- clean (101̄0)-oriented AlN surface, surface Al atom (bonded to 3 N, and to F of the adsorbate; 0.1 Å above the adsorbate-free surface's top heavy atom; Al-N 1.88 to 1.92 Å, Al-adsorbate F 1.68 Å; one of 2 alike) beside reacted SF6 (split into F3S (on N) and 3 × F (on Al)), coverage 1.08 per nm²: PBEsol ΔSCF on r2SCAN+rVV10 geometries (remark: its lab check passed, but had no case like this; other products may be lower) binding energy offset of the aluminum 2p3/2 photoemission peak from the substrate's own peak 0.79 eV
- the reaction CH2* → CH* + H* on Si-terminated TaSi2(10-12): RPBE//rev-vdW-DF2 (remark: the surface itself rearranges) intrinsic activation energy of the surface step, from the adsorbed reactant 0.54 eV
- third transition state in the aqueous cleavage of the Si-As bond of Si(OH)3-AsH2 (a cluster model of arsenic-doped silicon) by HF, 3 further explicit waters, etchant at 1 mol/L, associative path; at this point: 2 H transfers: ωB97M-V/SMD//B3LYP-D4 net atomic charge of the silicon centre from intrinsic atomic orbitals 2.00 e, partial charge on the leaving arsenic from intrinsic atomic orbital analysis -0.58 e
- amorphous Si₃N₄, surface groups: 4.3 NH₂/nm² + 4.3 NH/nm², HfCl4 adsorbed on a full inhibitor layer of butyltrihydroxysilane (bound by Si(nBu)(OH)3 + NH2* → SiC4H11O3* + NH3; 3.4 per nm²), less one molecule per cell,, 1.16 nm² cell, gas at 10 Pa: transition-state theory on rev-vdW-DF2//r2SCAN+rVV10 (remark: not checked against measurements; one patch of a glass that a learned potential made; the reference layer relaxed to a lower form; the slab has a lower form; with estimated vibrations) base-10 logarithm of the equilibrium fractional coverage of the intact adsorbate at 250 °C, without reactions -0.6
- bare (111)-oriented copper surface, F atom (bonded to I, and to Cu of the surface; F-I 2.01 Å, F-surface Cu 2.27 Å; one of 2 alike) of intact adsorbed IF5, coverage 1.14 per nm²: RPBE ΔSCF on r2SCAN+rVV10 geometries (remark: not checked against measurements; partly dissociated, with a bond stretched by over 18%) F 1s binding energy shift relative to F bonded to I in gas-phase IF₅ (1.83 Å from its heavy neighbor), with the adsorbate-free surface's work function added -5.36 eV
- gaseous PMe2(NHMe), name: dimethyl(methylamino)phosphine: r2SCAN-D4//ωB97X-D3(BJ) (remark: not checked against measurements) IE_v 8.26 eV, adiabatic IE 7.04 eV
- amorphous 4:2:3 indium-gallium-zinc oxide, Zn atom (bonded to 4 O; 3.05 Å from the defect) at interstitial H (charge -1; as a hydroxyl; nearest metals In at 2.6 Å, In at 2.7 Å, In at 3.0 Å, Zn at 3.0 Å and In at 3.2 Å): DFT (r2SCAN) (remark: such values missed their lab check; a learned potential made the glass; metals trap two of the electrons, and in HSE06 such forms are almost never as stable as charge +1) ⁶⁷Zn C_Q -28.9 MHz, electric-field-gradient (EFG) asymmetry η 0.82
- zinc-blende ZnTe, substitutional As on the Te site, with the pure elements as reservoirs: hybrid DFT (HSE06) (remark: not checked against measurements) defect formation enthalpy with the Fermi energy at midgap 0.60 eV, favored charge state for the Fermi level at the gap center -1 e, formation energy in the 0 charge state with the Fermi level at the valence band maximum 1.54 eV, formation energy in the -1 charge state with the Fermi level at the valence band maximum 1.76 eV
- molecular O₂ trapped interstitially in an amorphous In/Ga/Zn oxide, In:Ga:Zn = 3:1:1, mean over sites beside voids: hybrid DFT (HSE06) (remark: a learned potential made the glass; not checked against measurements, and a related check on crystals missed) effective Hubbard correlation energy U of the defect 0.25 eV
- amorphous SiO2 with 4.1 OH per nm², reaction C2H2N3* + H2 → triazole + H* at a full inhibitor layer of 1,2,4-triazole (bound by triazole + OH* → C2H2N3* + H2O; 3.4 per nm²), 1.45 nm² cell: r2SCAN+rVV10 (remark: one patch of a glass that a learned potential made; the slab has a lower form) transition-state Bader charge of the reacting Si atom 3.26 e
- B-doped Si₃Ge (P-4m2, 1.5×10²¹ cm⁻³, 12.5% of Ge sites substituted), ordered alloy, periodic array of neutral dopants, at the undoped r2SCAN lattice, no spin-orbit coupling: HSE06 on r2SCAN geometries (remark: not checked against measurements) no. of itinerant holes per dopant atom 1, computed band gap of the pristine host 0.905 eV
- Σ9 (221)[1-10] symmetric tilt grain boundary in rock-salt ZrN: DFT (r2SCAN) (remark: not checked against measurements) work of separation per unit area 3.04 J/m2
- Co4 cluster on Pt(111), lowest form found, unreacted with the surface: r2SCAN+rVV10 (remark: this method missed its lab check; the program warned about an electronic state) cluster binding energy per atom with respect to atoms in vacuum (> 0 if bound) 4.35 eV, energy to split into supported clusters of 2 and 2 atoms 0.77 eV
- clean TiN (100) facet, reaction [CH3O]* + Hf(NMe2)4 → NMe2* + [CH3O]Hf(NMe2)3 (Hf(NMe2)4 = tetrakis(dimethylamido)hafnium) at a full inhibitor layer of trimethoxy(propyl)silane (bound by Si(nPr)(OMe)3 → SiC5H13O2* + CH3O*; 1.7 per nm²), less one molecule per cell,, 1.78 nm² cell, gas at 10 Pa: transition-state theory on optB88-vdW//r2SCAN+rVV10 (remark: not checked against measurements; from a constrained structure, not a true saddle; its electronic state is in doubt; the constraint may raise the top; the products lie above the transition state; with estimated vibrations) Arrhenius E_a of the reaction from the adsorbed state at 250 °C 0.44 eV, log10 k_fwd (k_fwd in s⁻¹, adsorbed reactant) at 250 °C 3.5, log10 of the reaction probability per impingement at T = 250 °C -4.3
- monoclinic zirconium dioxide (P2₁/c), substitutional Cu on the Zr site, charge -2, spin 1/2, about C1 symmetry, nucleus: Zr with 7 O at 1.99 to 2.29 Å, 3.75 Å from the atom with the most spin: PBEsol on HSE06 geometries atomic spin population (Voronoi partitioning) 0.009 electrons
- a-InGaZnO₄ model prepared by cooling at 3 K/ps, O atom (bonded to 3 In; 2.77 Å from the defect) at an O vacancy holding one H (charge -1; as H on metal; the missing O was bonded to 2 In and 1 Ga; nearest metals Ga at 1.7 Å, In at 1.8 Å, In at 2.2 Å, Ga at 3.3 Å and Zn at 3.5 Å): HSE06 on r2SCAN geometries (remark: such values missed their lab check; a learned potential made the glass; it may ionize in a larger cell; metals trap two of the electrons, and in HSE06 such forms are almost never as stable as charge +1) ¹⁷O C_Q 4.83 MHz
- Ru/Ir interphase boundary with (0001)_hcp and (111)_fcc contact planes, the lowest in energy of 3 small samples, listed from the bottom up, strained by up to 0.3%, close-packed rows parallel, with about 25% of the atoms exchanged at random between the two interfacial planes: DFT-PBEsol (remark: the same calculation in r2SCAN missed its lab check; the mixing is imposed, and needn't be stable) work of adhesion of iridium on ruthenium, including the energy of demixing 5.98 J/m2
- reaction acac* → CH3C(O)CHC(CH2)O* + H* on Si-terminated PtSi(011) (axes b < a < c), acac: acetylacetonate: rev-vdW-DF2 (remark: not checked against measurements) reaction energy at infinite separation of the adsorbed species -0.62 eV
- near-interface C dangling bond with three Si neighbours at nitrided SiO₂ on the (0001) and (000-1) faces of 4H-SiC, 1.0 Å into the 4H-SiC from interface 2, the C face, (000-1), of 4H-SiC against nitrided SiO2: hybrid DFT (HSE06) (remark: one site in one model) M_tot (spin) for charge state -1 0.00 μB, shortest bond length of the C atom, to Si, charge state -1 1.794 angstrom, IAO charge of the C atom, charge state -1 -1.19 e
- P21/c ZrO₂ containing clusters of neighboring substitutional Ge atoms at an overall cation fraction of 12.5%, stress-free, Zr28Ge4O64 cell: r2SCAN+rVV10 (remark: the monoclinic phase is strongly distorted) mean Born effective charge on Ge atoms 4.51 e, mean Born effective charge on Zr atoms 5.28 e, mean Born effective charge on O atoms -2.59 e
- 4H-SiC (P63mc), Y on Si's site, 4H polytype, quasi-cubic (k) Si site, charge -1: HSE06 (partly with r2SCAN force constants) + T-matrix (remark: not checked against measurements; the defect's scattering is probably a little low; a weak resonance can come from the cell's size; from a small supercell, whose images affect the defect strongly) frequency of resonant phonon scattering 3.9 THz
- loss of the CF₃C(O)CC(CF₃)O ligand from Rh(CF₃C(O)CC(CF₃)O)* to the Rh(211) surface, leaving Rh*: optB88-vdW//rev-vdW-DF2 (remark: the same calculation in rev-vdW-DF2 missed its lab check; an earlier saddle may be higher) intrinsic activation energy of the surface step, from the adsorbed reactant 0.57 eV
- P at the coincidence interface of Ru(0001) with Ti-terminated TiN(111), one solute atom per 1.01 nm², matched at 16:13 surface cells, rotated by 13.9°, TiN strained by 0.3% and 0.3%: RPBE (remark: the same calculation in r2SCAN missed its lab check; an idealized interface, with no sites tried inside the TiN; the conductor would break within itself first) Rice-Wang strengthening energy per solute atom (positive = strengthening, negative = embrittling), solute remaining on the Ru surface -1.18 eV
- clean Si0.75Ge0.25(001)-2×1, band of the bend of SiH bonded to Ge and two Si (2 modes per cell) at the reacting site after the step GeH4(g) → GeH3* + H* (at the two atoms of one dimer (bare Si and bare Si)), 2.4 nm² cell: rev-vdW-DF2 (remark: the product may have lower forms) intensity-weighted average harmonic wavenumber 587 1/cm